compound  case  theory  remark  mean length of the bonds involved in the stretch [Å]
α-cristobalite SiO2(101) surface with 4.9 single silanol groups per nm²  band of the Si-O stretch of OH bonded to Hf and Si (one mode per cell) at the reacting site after the step O-HfCl3* + HCOOH → O-HfCl2(O2CH)* + HCl (earlier: HfCl4 binds at O-H and loses Cl as HCl), 1.6 nm² per periodic cell  rev-vdW-DF2  the product may have lower forms  1.693